First-principles data

Compound, Symmetry, Case, Functional, Average in-plane stress (tensile positive) [GPa]
Hf3Ti3N4O6, "Cm, monoclinic", biaxially strained by +1.2% in the (001) plane, DFT-r2SCAN, 4.949